Compound	Symmetry	Method	ΔHf [eV per atom]
Ho2RhSi3	P63/mmc, No. 194	r2SCAN meta-GGA	-1.01
Mg4AuIn	Pmmm, No. 47	r2SCAN meta-GGA	-0.25
Ca6MgAu2	Immm, No. 71	r2SCAN meta-GGA	-0.45
CrSbS	P213	r2SCAN meta-GGA	-0.48
LiTl2LaBr6	P21/c	r2SCAN+rVV10	-1.62
Rb3AgHg2F9	P-3m1	r2SCAN meta-GGA	-2.12
BaAu6Ge3	R3, No. 146	r2SCAN meta-GGA	-0.19
SrPdTe	P-6m2, No. 187	r2SCAN+rVV10	-1.28
Sr2PaN3	Fddd, No. 70	r2SCAN meta-GGA	-1.50
NaYSi2O6	P21/c	r2SCAN meta-GGA	-3.16
Ti(N3)Cl3	P-1, No. 2	r2SCAN+rVV10	-0.92
Sc4NiB14	P4/mnc, No. 128	r2SCAN meta-GGA	-0.64